1. adsorbed Mo(C6H6)2 on bare Mo(110), not dissociated, surface concentration 0.89E14 cm-2: vdW-DF2 (remark: the same calculation in r2SCAN+rVV10 missed its lab check; partly dissociated, with a bond stretched by over 18%) adsorption energy, defined as E(adsorbate/surface) − E(surface) − E(free adsorbate) -2.02 eV
2. I adatom on Ru(0001) at an initial EtCp coverage of 1.9 nm⁻², surface cell area 1.59 nm²: optB88-vdW//rev-vdW-DF2 (remark: the same calculation in rev-vdW-DF2 missed its lab check on clean surfaces) energy of adsorption (negative = exothermic) -3.52 eV
3. O2 adsorbed on Ir(111) precovered with 1.9 hfac per nm², 1.61 nm² cell, hfac: hexafluoroacetylacetonate: optB88-vdW//rev-vdW-DF2 (remark: the same calculation in rev-vdW-DF2 missed its lab check on clean surfaces) energy of adsorption (negative = exothermic) -1.41 eV
4. Rh(acac)(cod) adsorbed on Rh(211), acac: acetylacetonate, cod: 1,5-cyclooctadiene: rev-vdW-DF2 (remark: this method missed its lab check) energy of adsorption (negative = exothermic) -3.51 eV